compound	case	functional	remark	Gibbs free energy of reaction at 25 °C with each gas at 1 bar [eV]	Gibbs free energy of reaction at 400 °C with each gas at 1 bar [eV]	Gibbs free energy of reaction at 900 °C with each gas at 1 bar [eV]
amorphous phase of Nb2O5	reaction Nb-O + HBr → Nb-Br + H-O of one molecule with one Nb-O bond, attack on Nb bonded to 5 O, cleaving one typical 2.01 Å bond to O that bridges 2 Nb at 141°	r²SCAN+rVV10	this method missed its lab check on reaction energies; a learned potential made the glass; other bonds change too; the search is unsure in glasses with a metal; the molecule splits at another bond first; the attacked bond doesn't fully break	0.43	1.01	1.74
amorphous phase of MgSiO3	reaction Mg-O + H2 → Mg-H + H-O of one molecule with one Mg-O bond, at one representative 2.03 Å Mg–O bond, attacked Mg coordinated by 5 O, leaving O by 1 Si and 2 Mg at 121° and 124° to that bond	r²SCAN+rVV10	this method missed its lab check on reaction energies; a learned potential made the glass; other bonds change too; the search is unsure in glasses with a metal	2.64	3.14	3.82